Simulation summary

r2SCAN ΔSCF on r2SCAN+rVV10 geometries gives a C atom (bonded to 2 H, C and Ga; one of 3 alike) of intact adsorbed GaEt3 on β-Si₃N₄(0001) surface with 6.0 NH₂ and 6.0 NH groups per nm² (adsorbate coverage of 0.67 per nm²) (remark: not checked against measurements) a core-level C 1s binding-energy shift (relative to C bonded to 2 H, C and Ga in gaseous GaEt3) of -2.18 eV, an initial-state part of the C 1s shift (relative to C bonded to 2 H, C and Ga in gaseous GaEt3) of -1.30 eV and a final-state (screening) part of the C 1s shift (relative to C bonded to 2 H, C and Ga in gaseous GaEt3) of -0.88 eV.
RPBE//r2SCAN+rVV10 gives the reaction C2H3O2* → CH3* + CO2 at a full inhibitor layer of acetic acid (bound by AcOH → C2H3O2* + ½ H2; 5.6 per nm²) on bare TiN(100) (1.78 nm² cell) (remark: r2SCAN+rVV10 missed its lab check on layers' densities and losses; a higher saddle may lie on the way) an activation barrier of 2.62 eV.
transition-state theory on rev-vdW-DF2//r2SCAN+rVV10 (no better than guessing on published processes) gives the initial uptake of bis(ethylcyclopentadienyl)ruthenium after the inhibitor trimethoxy(propyl)silane (100 Pa; a full layer wherever it stays) on bare W(110) versus methylated amorphous SiO2 (a model of SiOCH), with 2.8 Si-CH3 and 1.4 OH per nm² (precursor at 10 Pa) (remark: this method missed its lab check on sticking probabilities; first steps on ideal surfaces, not a film's selectivity; one patch of a glass that a learned potential made; the limits are for a further step that takes 1 s or no time; the slab may have a lower form; this approach missed its lab check on selectivity) a lower limit of log10 of the uptake rate on W(110) over that on SiOCH (150 °C) of 10.0 and a upper limit of log10 of the uptake rate on W(110) over that on SiOCH (150 °C) of 13.0.
r2SCAN+rVV10 gives the reaction N2H4(g) → N2H3* + H* (dissociative adsorption; N2H3 goes to the Ga atom and H to the N atom) at two bonded surface atoms (bare Ga and bare N) on clean GaN(11-20) surface (simulation cell of area 1.14 nm²) (remark: charges from the smooth valence density) a total Bader charge of the atoms that came from the gas (at the transition state) of 0.00 e and a total Bader charge of the atoms that came from the gas (with the products adsorbed) of -0.04 e.
LAK on r2SCAN geometries predicts that Ge (Fd-3m) with N on 1.56% of the Ge sites (6.8×10²⁰ cm⁻³) (periodic array of neutral dopants, at the undoped r2SCAN lattice, no spin-orbit coupling, conduction band edge taken at L) (remark: not checked against measurements) has a theoretical mean energy of the impurity band in the gap (above the valence band edge) of 0.39 eV, a theoretical bottom of the impurity band in the gap (above the valence band edge) of -0.03 eV, a theoretical top of the impurity band in the gap (above the valence band edge) of 0.56 eV, a filling of the impurity band in the gap of 50 %, a share on N of the impurity band in the gap of 11 % and a share on N's neighbors of the impurity band in the gap of 30 %.
HSE06 predicts that Vac_Ge-mediated Si_Ge diffusion in tetragonal germanium oxide (path: the lowest for long-range travel along one line, charge -4) (remark: a rival form or path lies close; not checked against measurements) has a migration volume (positive if pressure raises the barrier) of 6.4 Å³, a slope of the migration barrier with tensile biaxial strain in the (001) plane of -175 meV/% and a slope of the migration barrier with tensile strain under uniaxial stress along [100] of -48 meV/%.
transition-state theory with Eckart tunneling on PW6B95-D3(BJ)//ωB97X-D3(BJ) predicts that the gas-phase formation of AlH(SiH₃)(CH₃) and SiH₃CH₃ from AlH(CH₃)₂ and Si₂H₆ by silylation (remark: not checked against measurements) has a log10 of the rate constant in cm³ molecule⁻¹ s⁻¹ (100 °C, high-pressure limit) of -31.8, a log10 of the rate constant in cm³ molecule⁻¹ s⁻¹ (200 °C, high-pressure limit) of -28.3, a log10 of the rate constant in cm³ molecule⁻¹ s⁻¹ (300 °C, high-pressure limit) of -25.9 and a log10 of the rate constant in cm³ molecule⁻¹ s⁻¹ (400 °C, high-pressure limit) of -24.3.
LAK on r2SCAN geometries gives an O atom (bonded to 3 In and 1 Ga; to 2 In and 2 Ga without the defect; 3.56 Å from the defect) at interstitial H (charge -1; as H on metal; nearest metals Zn at 1.7 Å, Zn at 1.7 Å, In at 3.0 Å, In at 3.2 Å and Ga at 3.3 Å) in amorphous In-Ga-Zn oxide (In:Ga:Zn = 3:1:2) (remark: such values missed their lab check; a learned potential made the glass; the structure isn't a minimum in HSE06; usually not the lowest form at this charge; includes a lasting rearrangement of the glass) a quadrupole coupling C_Q of ¹⁷O of 2.88 MHz.